First-principles data

According to r²SCAN+rVV10, an unsupported (010) nanosheet comprising 6 cationic layers of orthorhombic Pca21-ZrO2 (polar c axis, 2×1 surface cell (54 Å²), unpassivated, 2 La_Zr + 1 V_O per cell, La in the subsurface (second) cation layer) (remark: not checked against measurements) has a La doping energy ΔE with uptake of La2O3 (hexagonal) and release of ZrO2 (monoclinic) of -0.017 eV per La and a change in E_vac(dopant side) − E_vac(far side) due to doping of -0.65 eV.